First-principles data

silicon vacancy defect on the (001)-oriented surface of MnP-type PdSi terminated by Si atoms, unreconstructed surface, lowest-energy termination by r2SCAN + transition-state theory with r2SCAN vibrations (remark: this method missed its lab check on pure metals' adatoms; its lowest form is 2 × Si vacancy plus Si adatom; a lower path may exist; a lower form of the defect may exist; may depend on the cell's size; may not be converged with the cell's size; this ideal face wouldn't be stable in equilibrium) => log10 of the defect's own diffusion coefficient in cm²/s at 300 °C (across [010]) -11.3
Si surface vacancy on C11b MoSi2(103) with Mo/Si termination, surface reconstruction not considered by r2SCAN + transition-state theory with r2SCAN vibrations (remark: this method missed its lab check on pure metals' adatoms; may include the magnetism of the slab's underside; uses lower magnetic states in which it wasn't relaxed; this ideal face wouldn't be stable in equilibrium) => log10 of the defect's own diffusion coefficient in cm²/s at 300 °C (across [010]) -17.0
the Si adatom on Ni/Si-terminated δ-Ni2Si(101), ideal cut, lowest-energy termination by RPBE + transition-state theory with r2SCAN vibrations (remark: the same calculation in r2SCAN missed its lab check on pure metals' adatoms; a lower path may exist) => log10 of the defect's own diffusion coefficient in cm²/s at 300 °C (across [010]) -11.0, log10 of the surface mass-transport diffusivity δD in cm³/s at 100 °C (across [010], stoichiometric crystal) -29.4, log10 of the surface mass-transport diffusivity δD in cm³/s at 300 °C (across [010], stoichiometric crystal) -22.2, log10 of the surface mass-transport diffusivity δD in cm³/s at 400 °C (across [010], stoichiometric crystal) -20.2
the Si vacancy on Si-terminated C11b WSi2(101), ideal cut, lowest-energy termination by r2SCAN + transition-state theory with r2SCAN vibrations (remark: this method missed its lab check on pure metals' adatoms; this ideal face wouldn't be stable in equilibrium) => log10 of the defect's own diffusion coefficient in cm²/s at 300 °C (along [010]) -11.3
the Nb vacancy on Nb/Si-terminated C40 NbSi2(11-20), ideal cut, lowest-energy termination by PBEsol + transition-state theory with r2SCAN vibrations (remark: the same calculation in r2SCAN missed its lab check on pure metals' adatoms; a lower path may exist; may not be converged with the cell's size; this ideal face wouldn't be stable in equilibrium) => log10 of the defect's own diffusion coefficient in cm²/s at 300 °C (along [001]) -34.3, log10 of the surface mass-transport diffusivity δD in cm³/s at 100 °C (along [001], stoichiometric crystal) -64.1, log10 of the surface mass-transport diffusivity δD in cm³/s at 300 °C (along [001], stoichiometric crystal) -44.7, log10 of the surface mass-transport diffusivity δD in cm³/s at 400 °C (along [001], stoichiometric crystal) -39.3